When intermetallic Ti<sub>2</sub>WAl<sub>2</sub>Ga (C2/m) is calculated with PET-OMat-S (machine-learned potential), the shear modulus (Hill average) is 82.82 GPa, the Young's modulus (Hill average) is 204.9 GPa, the highest zone-centre vibration of the computed cell is 496.9 cm⁻¹, the Poisson's ratio (Hill average) is 0.237, the longitudinal speed of sound in a polycrystal is 5.917 km/s and the transverse speed of sound in a polycrystal is 3.474 km/s.

When hafnium zirconium nickel silicide (HfZrNi<sub>4</sub>Si<sub>4</sub>) (Cmme) (2 + 2 superlattice) is calculated with optPBE-vdW, the volume is 13.9 Å³ per atom.